Calculated properties

crystal & symmetry & case & method & remark & result \\
\hline
non-crystalline InGaZnO$_{4}$ & - & O atom (bonded to 1 In, 1 Ga and 2 Zn; 2.70 Å from the defect) at an O vacancy (charge +2; the missing O was bonded to 2 In, 1 Ga and 1 Zn; nearest metals Ga at 2.2 Å, Zn at 2.4 Å, In at 2.4 Å, In at 3.0 Å and Zn at 3.4 Å) & HSE06 on r2SCAN geometries & such values missed their lab check; a learned potential made the glass; the sign means little, as η is near 1 & C_Q(¹⁷O) -3.26 MHz \\
clean (111) facet of Cu & - & reaction HfCp(NMe2)3 → Hf(C5H5)(NMe2)2* + NMe2* (HfCp(NMe2)3 = (cyclopentadienyl)tris(dimethylamido)hafnium) at a full inhibitor layer of pyrrole (bound by pyrrole → C4H4N* + ½ H2; 4.0 per nm²), less one molecule per cell,, slab cell with a surface area of 1.48 nm² & rev-vdW-DF2//r2SCAN+rVV10 & not checked against measurements; a surface atom is drawn up, over an unknown barrier; from a constrained structure, not a true saddle; the inhibitors move aside, over an unknown barrier & apparent activation energy relative to the separated reactants 0.62 eV; E$_{a}$ from the adsorbed state 1.57 eV; ΔE$_{TS}$ = E$_{TS}$(with inhibitor) − E$_{TS}$(without inhibitor), best site on each surface 0.81 eV \\
AlMe2Cl adsorbed on bare θ-TaN(0001), ending in Ta & - & coverage 1.12 per nm², intact & vdW-DF2 & the surface is metastable, as it has a lower form; at best metastable, as a reacted form is lower in r2SCAN+rVV10 & shortest interfacial Cl-Ta bond, adsorbate Cl to substrate Ta 2.57 Å \\
amorphous In-Ga-Zn oxide (In:Ga:Zn = 3:1:2) & - & In atom (bonded to 5 O at 2.04 to 2.18 Å), defect-free, quenched sample 5 & LAK on r2SCAN geometries & such values missed their lab check, which had only other elements; a learned potential made the glass & ¹¹⁵In NMR quadrupolar coupling parameter C_Q -186 MHz \\
aniline adsorbed on bare wurtzite ZnO(10-10) & - & adsorbed without dissociation, 0.75/nm² & rev-vdW-DF2//r2SCAN+rVV10 & - & E$_{ads}$ (negative for stable adsorption) -1.66 eV \\
gas-phase ion-pair formation e⁻ + MoO2Cl2(SMe2) → MoO2Cl(SMe2)⁺ + Cl⁻ + e⁻ & - & - & r2SCAN-D4//ωB97X-D3(BJ) & not checked against measurements & minimum energy thermochemically required for the reaction at 0 K 7.06 eV \\
gas-phase reaction B(NMe2)2(OiPr) → B(NMe2)2 + OiPr & - & - & a collision-limit estimate on r2SCAN-D4//PBE0-D3(BJ) & not checked against measurements & maximum possible log10 k∞ at 200 °C, k∞ in s⁻¹ -34.6; maximum possible log10 k∞ at 300 °C, k∞ in s⁻¹ -25.0; maximum possible log10 k∞ at 400 °C, k∞ in s⁻¹ -18.2 \\
IrAl & Pm$\bar{3}$m & site-exchange disorder, S$_{LRO}$ = 0.00, versus 1 for the ordered crystal and 0 for random site occupancy & LDA on PBEsol geometries & the lattice partly rebuilt itself on relaxing; a cell changed shape, which a film might not allow & DOS at E$_{F}$ 0.46 states/(eV atom); energy per atom relative to the perfect crystal 0.436 eV atom⁻¹ \\
gas-phase dissociative electron attachment e⁻ + SiCl3(NHtBu) → SiCl3 + NHtBu⁻ & - & - & PBE0-D3(BJ)//ωB97X-D3(BJ) & not checked against measurements & minimum energy thermochemically required for the reaction at 0 K 3.67 eV \\
AlH$_{2}$(CH$_{3}$) adsorbed on Al-terminated theta-CuAl$_{2}$(001) & - & - & rev-vdW-DF2 & this method missed its lab check & adsorption energy (negative values indicate binding) -1.89 eV; energy of formation from Al(s), CH$_{4}$(g) and H$_{2}$(g) -0.30 eV \\
vacuum-separated HfO$_{2}$ (100) slab containing 8 cation layers and constructed from the monoclinic structure (space group P21/c) & - & zero adsorbate coverage & r2SCAN+rVV10 & not checked against measurements & specific surface energy (mean of both faces) 2.20 J/m2; relative energy ΔE referenced to monoclinic P21/c bulk 467.3 meV per cation; magnitude of the vacuum-level step across the film 0.00 eV \\
wurtzite-structure AlN containing 4.17 at.% magnesium and 2.08 at.% tantalum relative to total cations & - & no applied stress, one quasirandom Al$_{45}$Mg$_{2}$TaN$_{48}$ supercell, lowest-energy route found for polarity inversion of 48 f.u., path unconstrained & HSE06 on r2SCAN+rVV10 geometries & not checked against measurements & energy barrier for polarization reversal 85.5 meV per formula unit \\
YMgCu$_{4}$ & F$\bar{4}$3m & monocrystalline with (110) top facet, current flow in the plane of that facet and normal to [1$\bar{1}$0], zero surface specularity & r2SCAN + a Boltzmann size-effect model & not checked against measurements; its bulk resistivity comes from a calculation that missed its lab check & thin-film resistivity at 295 K and 5 nm thickness 27.1 micro-ohm cm; thin-film resistivity at 295 K and 10 nm thickness 20.2 micro-ohm cm; thin-film resistivity at 295 K and 20 nm thickness 16.5 micro-ohm cm \\
third intermediate in the aqueous cleavage of the Si-O bond of SiF3-OSi(OH)3 (a cluster model of SiO2) by H3PO4 & - & 3 further explicit waters, etchant at 1 mol/L, associative path; at this point: adduct & ωB97M-V/SMD//B3LYP-D4 & - & Si(central)–O(leaving) Wiberg index 0.40; IAO net charge q(Si) of the central atom 1.97 e; IAO atomic charge on the departing O atom -0.88 e \\
hydroxylated α-cristobalite SiO$_{2}$(101) surface with a single-silanol density of 4.9 OH/nm² & - & etch step (*O)2SiF2 + HCl(g) + H2O(g) → (*O)SiClF2 + *OH + H2O(g) (HCl breaking the Si-O back bond, with H2O as the proton's relay; once the site has reacted with 1 HF), A = 1.63 nm² per surface cell & ωB97M-V//r2SCAN+rVV10 & not checked against measurements & overall reaction energy, separated reactants to separated products 0.30 eV; minimum ΔE$_{rxn}$ over the sites sampled (separated reactants → separated products) 0.06 eV; reaction energy before product desorption, relative to the separated reactants -0.28 eV \\
gaseous AuCl(PMe3) & - & name: chloro(trimethylphosphine)gold & ωB97M-V//ωB97X-D3(BJ) & - & Cl 3p contribution to the hole orbital after ionisation without geometry relaxation 80 %; Au 5d contribution to the hole orbital after ionisation without geometry relaxation 17 %; r$_{rms}$ of the orbital vacated on vertical ionisation 1.6 Å \\
amorphous In-Ga-Zn oxide (In:Ga:Zn = 5:1:6) & - & O atom (bonded to 3 Zn; 2.62 Å from the defect) at an O vacancy holding one H (charge +1; as H on metal; the missing O was bonded to 2 In and 2 Zn; nearest metals Zn at 2.0 Å, In at 2.2 Å, Zn at 2.2 Å, In at 2.3 Å and Ga at 3.7 Å) & HSE06 on r2SCAN geometries & such values missed their lab check; a learned potential made the glass & C_Q(¹⁷O) -3.33 MHz \\
N-doped amorphous In-Zn-O (one N_O, In:Zn = 2:1) & - & fourfold oxygen site, In–O bonds of 2.10, 2.18, 2.26 and 2.26 Å before substitution, ε$_{F}$ at the CBM, ½N$_{2}$ and ½O$_{2}$ as references & hybrid DFT (HSE06) & a learned potential made the glass; not checked against measurements, and a related check on crystals missed; a single hole may be bound too weakly; one site in one model & formation energy at charge 0 4.90 eV \\
Ni dissolved interstitially in low-k organosilicate glass (SiCOH) with two CH3 groups for every three Si & - & total cell charge 0, mean over cells of the lowest-energy site & r2SCAN+rVV10 on r2SCAN geometries & not checked against measurements; the glass is a bond-switching model & formation energy in the Ni-rich limit (bulk Ni reference) 2.86 eV; solution energy (atomic Ni reference) -1.99 eV \\
defective monoclinic Hf$_{0.25}$Zr$_{0.75}$O$_{2}$ (P21/c) containing non-charge-compensated O vacancies, 1.56% of O sites & - & zero external stress, random alloy modelled by one Zr$_{24}$Hf$_{8}$O$_{63}$ SQS & HSE06 on r2SCAN+rVV10 geometries & not checked against measurements & energy referenced to the polar Pca21 structure -57.5 meV per formula unit \\
the reactant complex of the gas-phase ligand exchange SiHCl3 + AlI3 → SiHCl2I + AlClI2 & - & singlet & ωB97X-D3(BJ) & - & S$_{rel}$ (298 K, 1 bar, separated reactants as zero) -155.1 J/(mol K); Hirshfeld partial charge summed over the first reactant's atoms 0.20 e \\
the aqueous cleavage of the In-P bond of In(OH)2(H2O)-PH2 (a cluster model of InP) by HCl & - & 3 further explicit waters, etchant at 1 mol/L, its parts already together, a path on which the metal first binds the new group & r2SCAN-D4/SMD//B3LYP-D4 & this method missed its lab check; includes the metal's uptake of water; the metal may hold too few waters & Gibbs free energy of the product complex relative to the separated reactants at 25 °C -38.8 kJ/mol \\
Ta$_{3}$N$_{5}$ & Cmcm & copper at an interstitial site, μ$_{i}$ = μ$_{i}$(pure element) for every species & r2SCAN with HSE06 band edges & a lower state may be missing; not checked against measurements & formation energy with the Fermi level at midgap 0.37 eV; q minimizing the formation energy E$_{f}$(q) at E$_{F}$ = E$_{g}$/2 above the VBM 1 e \\
first transition state in the aqueous cleavage of the Si-O bond of Si(OSiH3)2F-OSiH3 (a cluster model of SiO2) by two HF & - & 3 further explicit waters, etchant at 1 mol/L, its parts already together, associative path; at this point: Si-F forms and H transfer & ωB97M-V/SMD//B3LYP-D4 & - & Si(central)–O(leaving) Wiberg index 0.73; IAO net charge q(Si) of the central atom 1.95 e; IAO atomic charge on the departing O atom -1.00 e; Wiberg bond index (WBI) for the incipient Si–F bond 0.19 \\